DFT results

[r²SCAN+rVV10] otherwise clean InP(110), reaction AsH2* → AsH* + H* (decomposition of an adsorbed fragment; the group's H moves to a surface P atom that is three or more bonds from its site) at two bonded surface atoms (In-AsH2 and P-H), 1.47 nm² cell: transition-state interatomic distance of the H–P bond made in the reaction = 1.72 angstrom, d(As–H) at the TS (bond cleaved) = 1.82 angstrom, lower bound on the imaginary frequency of the transition state = 679 cm⁻¹
[r2SCAN] an extra Ta atom in amorphous Ru70Ta30, relaxed from the largest voids, mean over sites (remark: not checked against measurements; a learned potential made the glass; other atoms move most in some hops): saddle-point solution energy of the lowest-barrier hop vs. bulk Ta = 1.55 eV
[harmonic transition-state theory on rev-vdW-DF2] reaction Ir(CH2CHCH2)2* + O* → Ir(CH2CHCH2)(CH2CHCH)* + OH* on the Ir(111) surface (remark: this method missed its lab check on barriers): base-10 logarithm of the per-site forward rate constant in s⁻¹ at 200 °C and unit coverages = 2.2, base-10 logarithm of the per-site forward rate constant in s⁻¹ at 300 °C and unit coverages = 4.0, base-10 logarithm of the per-site forward rate constant in s⁻¹ at 400 °C and unit coverages = 5.3, log₁₀(k_−1/s⁻¹), reverse step, per site with θ = 1 for each reacting adsorbate, T = 300 °C = 3.2
[DD-PBE0 on r²SCAN geometries] an extra Mo atom in hydrogenated amorphous silicon carbonitride (SiCN:H) with 21% H, charge +4, Fermi level at mid-gap, mean over cells' lowest sites (remark: not checked against measurements; the glass is a bond-switching model; the guest binds to a flaw of the glass in some cells; the glass settled further in some cells): solution energy relative to an isolated Mo atom = 1.37 eV
[LAK on r²SCAN geometries] non-crystalline In-Zn oxide of metal composition In:Zn = 2:1, O atom (bonded to 3 In; 3.77 Å from the defect) at an O vacancy (charge 0; the missing O was bonded to 3 In and 1 Zn; nearest metals Zn at 1.8 Å, In at 1.8 Å, In at 2.5 Å, In at 2.7 Å and Zn at 3.8 Å) (remark: such values missed their lab check; a learned potential made the glass; the sign means little, as η is near 1): ¹⁷O quadrupole coupling C_Q (eQV_zz/h) = -3.99 MHz
[r²SCAN + Kubo-Greenwood on PBEsol geometries] TiSi2 (space group Fddd), randomly placed Cl atoms on Si sites, 11.9 per 100 lattice sites, or 18% of the Si sites, atoms at rest, averaged over directions: electrical resistivity in the T → 0 limit = 174 micro-ohm cm, residual electrical resistivity normalized by defect concentration = 15 μΩ cm per % of sites
[PBEsol on HSE06 geometries] hexagonal La2O3 (space group P-3m1), Ge on La's site next to Ge on La's site, charge +1, spin 1/2, about C1 symmetry (remark: this charge is never the stable one): summed spin population Σρ(Ge) = 0.44 electrons, summed spin population Σρ(La) = 0.05 electrons, summed spin population Σρ(O) = 0.51 electrons
[B3LYP-D4/C-PCM] third transition state in the aqueous cleavage of the Si-O bond of Si(OH)3-OB(OH)2 (a cluster model of borosilicate glass) by HF with H3PO4, 3 further explicit waters, etchant at 1 mol/L, its parts already together, associative path; at this point: H transfer: Si(central)–O(leaving) bond length = 1.865 angstrom, magnitude of the imaginary wavenumber = 662 cm⁻¹